## trigonal C2Na2Pd (P-3m1, #164)
r2SCAN+rVV10 results
ρ_calc: 3.33 g/cc
energy above the convex hull of competing phases: 43 meV atom⁻¹
cohesion energy: 4.42 eV per atom

## Hf2NbTe2 (I4/mmm)
vdW-DF3-opt2 results
area-normalized exfoliation energy: 29.9 meV Å⁻²